{"formula": "arsenic vacancy (V_As) in the vicinity of the Al₂O₃/In₀.₅Ga₀.₅As(110) interface", "case": "interface 2 (Al₂O₃ at the lower (110) face of In₀.₅Ga₀.₅As), 9.1 Å into In₀.₅Ga₀.₅As, bonded to 2 Ga + 2 In", "xc": "HSE06", "remark": "one site in one model; a metastable level; this method missed its lab check; includes rebonding", "position of the vertical 0 → -1 level above the top of the valence band of In₀.₅Ga₀.₅As [eV]": 1.18, "E(q = -1, geometry of q = 0) − E(q = -1, relaxed geometry) [eV]": 0.68, "ΔQ (0/-1) [amu^½ Å]": 18.8}